First-principles data

According to HISS, W_Hf in m-HfO2 (net spin 2 μB at charge -2 and 1 μB at charge -3, in a metastable form at charge -2) (remark: one charge is never the lowest (negative U); the same atoms are lower as another defect; from an extrapolated curve; such values missed their lab check) has a relaxation energy (charge -3, from the geometry of charge -2) of 3.08 eV.